First-principles data

vacuum-separated ZrO$_2$ (001) slab containing 6 cation layers and constructed from the monoclinic structure (space group P21/c), bare 2×1 supercell of 54 Å² with 1 Sn substituting for Zr, dopants in cation layer 2 from the surface by r²SCAN on r²SCAN+rVV10 geometries (remark: not checked against measurements) -> solution energy (taking up rutile SnO2 and giving off monoclinic ZrO2) 0.314 eV per Sn, E$_{vac}$ offset change vs. undoped film (dopant-side face − far face) 0.13 eV